Simulation summary

Task: estimate the rev-vdW-DF2 result for Rh7Pt2 (C2/m).
Answer: volume 14.2 Å³/atom

Q: What does PBEsol give for Cr3SiB4 (Pmmm, orthorhombic)?
A: The volume is 8.2 Å³/atom.

Task: estimate the r2SCAN result for Ca3Al3N5 (P-1).
Answer: volume 13.2 Å³/atom

Q: What does r²SCAN+rVV10 give for Bi4As3Se (Pm, monoclinic)?
A: The volume is 27.7 Å³/atom.